DFT results

crystal & symmetry & theory & remark & onset of direct absorption at 1 per μm [eV] & calculated onset above band gap [eV] & onset of direct absorption at 10 per μm [eV] & direct absorption at 589 nm [per μm] & efficiency of an ideal solar cell 0.5 μm thick by direct absorption [%] \\
\hline
C6H4N2O & P21/c & r²SCAN+rVV10 shifted to the HSE06 gap & - & 3.43 & 0.06 & 3.45 & 0.00 & 1.5 \\
NaAgCaBr4 & Imma & r²SCAN+rVV10 shifted to the HSE06 gap & - & 4.37 & 0.05 & 5.40 & 0.00 & 0.0 \\
TaOBrCl2 & C2/m & r²SCAN+rVV10 shifted to the HSE06 gap & - & 3.83 & 0.09 & 3.88 & 0.00 & 0.2 \\
Ba3NpO6 & C2/m & r²SCAN shifted to the HSE06 gap & - & 5.02 & 0.92 & 5.23 & 0.00 & 0.0 \\
C7H5FO3 & P21/c & r²SCAN+rVV10 shifted to the HSE06 gap & - & 3.77 & 0.02 & 3.99 & 0.00 & 0.3 \\
C19H14FNO2 & P-1 & r²SCAN+rVV10 shifted to the HSE06 gap & - & 3.32 & 0.04 & 3.33 & 0.00 & 2.0 \\
Cu2MgI4 & P-42m & r²SCAN+rVV10 shifted to the HSE06 gap & - & 3.42 & 0.05 & 4.33 & 0.00 & 1.6 \\
GaCrF6 & R-3 & r²SCAN+U shifted to the HSE06 gap & - & 5.61 & 0.30 & 7.96 & 0.00 & 0.0 \\
witherite (BaCO3) & - & r²SCAN shifted to the HSE06 gap & - & 7.22 & 0.94 & 8.08 & 0.00 & 0.0 \\
CaB3O4(OH)3 & P21/c & r²SCAN shifted to the HSE06 gap & - & 8.17 & 0.44 & 8.95 & 0.00 & 0.0 \\
LiYOSe & P4/nmm & r²SCAN shifted to the HSE06 gap & - & 4.35 & 0.82 & 4.48 & 0.00 & 0.0 \\
LiBaNiF6 & Cc & r²SCAN+U shifted to the HSE06 gap & - & 3.29 & 0.03 & 5.45 & 0.00 & 1.2 \\
C4H20FO4P & I41/a & r²SCAN+rVV10 shifted to the HSE06 gap & - & 8.09 & 0.11 & 8.93 & 0.00 & 0.0 \\
K2Mo3As4O20 & C2/c & r²SCAN shifted to the HSE06 gap & - & 4.47 & 0.14 & 5.25 & 0.00 & 0.0 \\
TlBaClF4 & C2/m & r²SCAN shifted to the HSE06 gap & - & 4.62 & 0.12 & 5.43 & 0.00 & 0.0 \\
Y2BeO4 & Pnma & r²SCAN shifted to the HSE06 gap & - & 6.03 & 0.26 & 7.10 & 0.00 & 0.0 \\
Ba3Te4O11 & P-1 & r²SCAN shifted to the HSE06 gap & - & 4.50 & 0.04 & 4.68 & 0.00 & 0.0 \\
Cs3Dy2YS6 & C2/m & r²SCAN+rVV10 shifted to the HSE06 gap & 4f levels left out & 3.61 & 0.59 & 3.76 & 0.00 & 0.7 \\
CsTl2SbCl6 & R3 & r²SCAN+rVV10 shifted to the HSE06 gap & - & 3.96 & 0.11 & 4.41 & 0.00 & 0.1 \\
Fr2CaI2Cl2 & I4/mmm & r²SCAN+rVV10 shifted to the HSE06 gap & - & 5.25 & 0.05 & 5.70 & 0.00 & 0.0 \\
C14H11N3S & C2 & r²SCAN+rVV10 shifted to the HSE06 gap & - & 3.47 & 0.12 & 3.81 & 0.00 & 1.3 \\
RbSrVF6 & Imma & r²SCAN+U shifted to the HSE06 gap & - & 6.30 & 2.43 & 7.41 & 0.00 & 0.0 \\
Cs2KGdF6 & I4/m & r²SCAN shifted to the HSE06 gap & - & 8.90 & 0.57 & 9.73 & 0.00 & 0.0 \\
Li2AcNpF8 & I-4 & r²SCAN shifted to the HSE06 gap & - & 4.15 & 0.08 & 5.88 & 0.00 & 0.0 \\
K2AgH3 & Cmce & r²SCAN shifted to the HSE06 gap & - & 3.96 & 0.18 & 4.22 & 0.00 & 0.0 \\
LaP5O14 & P1 & r²SCAN shifted to the HSE06 gap & - & 7.55 & 0.07 & 8.97 & 0.00 & 0.0 \\
C12H8CuI2N2O4 & P21/c & r²SCAN+rVV10 shifted to the HSE06 gap & - & 3.69 & 0.33 & 4.22 & 0.00 & 0.5 \\
MnGa2TeS3 & P1 & r²SCAN shifted to the HSE06 gap & - & 2.99 & 0.06 & 3.29 & 0.00 & 4.7 \\
Cs2Li3GaS4 & Ibam & r²SCAN shifted to the HSE06 gap & - & 4.65 & 0.31 & 4.90 & 0.00 & 0.0 \\
CaZr2TeO8 & Cmmm & r²SCAN shifted to the HSE06 gap & - & 4.79 & 0.85 & 5.61 & 0.00 & 0.0 \\
Tl2CuAsO4 & P21 & r²SCAN shifted to the HSE06 gap & - & 3.28 & 0.41 & 3.64 & 0.00 & 1.9 \\
Sr2BN2Cl & Pnma & r²SCAN shifted to the HSE06 gap & - & 4.85 & 0.95 & 4.97 & 0.00 & 0.0 \\